Q: What does hybrid DFT (HSE06) give for the indium aluminum antimonide InAlSb2 (space group R3m, No. 160) (-0.8% [11-20] uniaxial strain)?
A: The strain averaged over the two transverse directions is 0.199 %.

Q: What does DFT (r2SCAN) give for the lanthanum indium silicide La2InSi2 (space group Immm, No. 71)?
A: The average volume per atom is 25.3 Å³/atom.

Q: What does DFT (r2SCAN) give for CsIO3 (cesium iodate) (space group R3m, No. 160) (in the unit cell of RbIO3) (remark: without LO-TO splitting)?
A: The highest phonon wavenumber at q = 0 (without LO–TO splitting) is 760 cm-1.

Q: What does SevenNet-l3i5 (machine-learned potential) give for hexagonal Pd2Ge (space group P-62m, No. 189) (+2% (0001) biaxial strain)?
A: The min. optical phonon freq. at Γ (imag. as negative) is 37.55 cm-1.

Task: estimate the MACE-MPA-0 (machine-learned potential) result for Sc4As3Se (space group Cmmm, No. 65) (remark: without LO-TO splitting).
Answer: highest phonon wavenumber at q = 0 (without LO–TO splitting) 249 cm-1

Task: estimate the DSH result for Te4Sb3AsBr4 (space group Cm).
Answer: theoretical minimum vertical band gap 1.237 eV

Q: What does DFT (r2SCAN) give for La3Zn2Ga (space group P4/mmm)?
A: The theoretical E_gap is 0.00 eV.

Q: What does DFT (r2SCAN) give for TiMo2Ru (space group F-43m) (at 9 GPa)?
A: The average volume per atom is 14.5 Å³/atom.

Task: estimate the DFT (PBEsol) result for the strontium palladium antimonide SrPdSb (space group Cmcm, No. 63) (remark: doubtful).
Answer: mean density of states in a window of roughly ±0.4 eV centred on EF 0.667 states/eV per atom

Task: estimate the SevenNet-l3i5 (machine-learned potential) result for the Sr-Ti-Ir-Ga compound SrTiIrGa (space group F-43m, No. 216).
Answer: bulk modulus 120 GPa

Task: estimate the PET-OMat-S (machine-learned potential) result for α-TiPt (+3% [001] uniaxial strain).
Answer: min. optical phonon freq. at Γ (imag. as negative) 59.75 cm-1

Task: estimate the PET-OMat-S (machine-learned potential) result for the Nb-Ni compound Nb3Ni2 (space group I4/mmm, No. 139).
Answer: min. optical phonon freq. at Γ (imag. as negative) 93.29 cm-1

Q: What does r2SCAN+rVV10 give for Cu2MgSiS3Te (space group Cm, No. 8)?
A: The me* is 0.32 m_0.

Task: estimate the BEEF-vdW result for Mo3S3Se2Te (space group P3m1, No. 156) (+1.6% strain along [1-100], no Poisson relaxation) (remark: without LO-TO splitting).
Answer: highest phonon wavenumber at q = 0 (without LO–TO splitting) 429 cm-1

Task: estimate the hybrid DFT (HSE06) result for InSiCN (space group P3m1, No. 156).
Answer: min. optical phonon freq. at Γ (imag. as negative) 166.2 cm-1

Q: What does DFT (r2SCAN) give for the barium zirconium titanium sulfide Ba2ZrTiS6 (space group Fm-3m, No. 225) (remark: doubtful: the gap is so narrow that the bands may be inverted)?
A: The me* is 0.25 m_0.